Computed values

Rh₃PtGa₂ in P2/m by DFT-r2SCAN → density of states within about 0.4 eV of the Fermi level 0.663 states/eV per atom
SrPtAl₆ in P4/mmm, point defect Cu_Pt, on 1 of 4 sublattice sites by DFT (LDA) → density of states within about 0.4 eV of the Fermi level 0.286 states/eV per atom
ZrTaIr₂Si₂ in P2₁/m by HSEsol → density of states within about 0.4 eV of the Fermi level 0.353 states/eV per atom
RuO2 in Pa-3, S substituting for O, 1 in 32 by DFT-r2SCAN → density of states within about 0.4 eV of the Fermi level 0.522 states/eV per atom
Hf₂TiNi₄Si₄ in Immm, neutral point defect Vac_Hf, 33-atom simulation cell by r²SCAN+rVV10 → density of states within about 0.4 eV of the Fermi level 0.493 states/eV per atom
Ca5Ir3O12 in P-62m, P substituting for O (5-fold site), 1 in 24 by BLYP (remark: doubtful: the average over energy may be far from the value at the Fermi level itself, and can even change the other way) → density of states within about 0.4 eV of the Fermi level 0.530 states/eV per atom
zirconium tritelluride in P2₁/m, point defect Ti_Zr, on 1 of 8 sublattice sites by optB88-vdW → density of states within about 0.4 eV of the Fermi level 0.309 states/eV per atom
Mo₈Ru in I4/mmm, neutral point defect Vac_Mo (next to 8 Mo), 27-atom simulation cell by DFT-HSE06 → density of states within about 0.4 eV of the Fermi level 0.568 states/eV per atom
MnFe5PdNi3 in P4mm by DFT-PBEsol (remark: doubtful) → density of states within about 0.4 eV of the Fermi level 0.925 states/eV per atom, spin polarisation near the Fermi level -17.51 %, shear modulus (Hill average) 106.5 GPa, Young's modulus (Hill average) 271.6 GPa, elastic constant C11 404.7 GPa, elastic constant C12 48.91 GPa
Ti₂RuNi₂Al₅ in P4/mmm, point defect Si_Al (13-fold site), on 1 of 20 sublattice sites by DFT-HSE06 → density of states within about 0.4 eV of the Fermi level 0.390 states/eV per atom
Ti₂NbPd₈ in C2/m by optB88-vdW → density of states within about 0.4 eV of the Fermi level 0.604 states/eV per atom
Mo₂Rh₃Co₃ in P6̄m2, point defect Au_Co, on 1 of 9 sublattice sites by DFT-HSE06 → density of states within about 0.4 eV of the Fermi level 0.436 states/eV per atom, spin polarisation near the Fermi level 3.74 %, net spin moment of the cell 14.84 μB, largest spin moment on one atom 2.168 μB
Rh2NiGa3 in P4/mmm by optB88-vdW → density of states within about 0.4 eV of the Fermi level 0.464 states/eV per atom
Hf₅Ti₂C₇ in P1̄, point defect Zr_Hf (site 3 of 3), on 1 of 10 sublattice sites by optB88-vdW → density of states within about 0.4 eV of the Fermi level 0.153 states/eV per atom
CoAl₃ in Cmcm by r²SCAN+rVV10 → density of states within about 0.4 eV of the Fermi level 0.280 states/eV per atom
RuSn2 in I4/mcm by DFT (LDA) → density of states within about 0.4 eV of the Fermi level 0.643 states/eV per atom
Zr₃Mn₈Al in P3m1, point defect Ta_Zr (next to 12 Mn and 4 Zr), on 1 of 9 sublattice sites by DFT-r2SCAN (remark: doubtful) → density of states within about 0.4 eV of the Fermi level 0.910 states/eV per atom, spin polarisation near the Fermi level -0.89 %, net spin moment of the cell 2.671 μB, largest spin moment on one atom 2.392 μB
Pt₂Cu₃ in C2/m, point defect Zn_Pt, on 1 of 12 sublattice sites by DFT-HSE06 → density of states within about 0.4 eV of the Fermi level 0.313 states/eV per atom
FePd8CuNi in Cm by r²SCAN+rVV10 → density of states within about 0.4 eV of the Fermi level 0.794 states/eV per atom, spin polarisation near the Fermi level -44.55 %, largest spin moment on one atom 3.611 μB
Hf2MoPtSi2 in Pmn21 by DFT-HSE06 → density of states within about 0.4 eV of the Fermi level 0.406 states/eV per atom
TbRh3B2 in P6/mmm by DFT-r2SCAN → density of states within about 0.4 eV of the Fermi level 0.434 states/eV per atom, spin polarisation near the Fermi level -17.24 %, largest spin moment on one atom 5.853 μB
LaIrRhSb2 in P4/nmm, neutral Sb-on-Rh antisite, 30-atom cell by optB88-vdW → density of states within about 0.4 eV of the Fermi level 0.492 states/eV per atom
Ta₆Mo in I4/mmm, point defect Nb_Ta (site 2 of 3), on 1 of 30 sublattice sites by DFT-PBEsol → density of states within about 0.4 eV of the Fermi level 1.160 states/eV per atom
MoBiO₄ in Pnc2, neutral point defect Bi_Mo, 24-atom simulation cell by r²SCAN+rVV10 → density of states within about 0.4 eV of the Fermi level 0.174 states/eV per atom, spin polarisation near the Fermi level 54.38 %, net spin moment of the cell 0.938 μB, largest spin moment on one atom 0.216 μB
Pd₆NiAg in P4/mmm, neutral point defect Vac_Pd (next to 4 Ag and 8 Pd), 32-atom simulation cell by HISS (remark: doubtful: the cells may be in different spin or electronic states, so their differences needn't come from the stated change) → density of states within about 0.4 eV of the Fermi level 0.370 states/eV per atom, spin polarisation near the Fermi level -50.11 %, net spin moment of the cell 12.64 μB, largest spin moment on one atom 1.636 μB
WSi₂C₃ in P3m1 by DFT-PBEsol → density of states within about 0.4 eV of the Fermi level 0.299 states/eV per atom
BaCu₃S₃ in R3̄, neutral point defect S_Cu, 28-atom simulation cell by optPBE-vdW → density of states within about 0.4 eV of the Fermi level 0.633 states/eV per atom
Sc₅Co₂Au in Fmmm, point defect Ni_Au, on 1 of 4 sublattice sites by r²SCAN+rVV10 → density of states within about 0.4 eV of the Fermi level 0.933 states/eV per atom
Ag₂GeSbS₄ in Pmn2₁ by DFT (LDA) → density of states within about 0.4 eV of the Fermi level 0.142 states/eV per atom
Ta₅NbC₆ in P3̄m1, point defect Hf_Nb, on 1 of 4 sublattice sites by BEEF-vdW → density of states within about 0.4 eV of the Fermi level 0.302 states/eV per atom
PtNiSi in P4/nmm, point defect In_Si, on 1 of 8 sublattice sites by DFT-HSE06 → density of states within about 0.4 eV of the Fermi level 0.105 states/eV per atom
Hf3Pd4 in R-3, Mo substituting for Hf, 1 in 12 by DFT-PBEsol → density of states within about 0.4 eV of the Fermi level 0.647 states/eV per atom